Simulation summary

At the r²SCAN level, oxygen trapped by the carbon vacancy in NbC (Fm-3m) (O at a site neighboring 6 Nb) shows a lowest of the three local vibrational mode energies of O (host atoms fixed) of 38 meV, an intermediate ħω of the three localized O modes in a rigid host lattice of 38 meV and a highest O vibrational frequency ħω in the rigid-lattice approximation of 38 meV.
At the r²SCAN level, the point defect O_i in MoN (Pnma) (lowest-energy site, O kicks out N and occupies its site, O coordinated by 6 Mo and 4 N, host N displaced off-lattice) shows a lowest of the three local vibrational mode energies of O (host atoms fixed) of 37 meV, an intermediate ħω of the three localized O modes in a rigid host lattice of 46 meV and a highest O vibrational frequency ħω in the rigid-lattice approximation of 53 meV.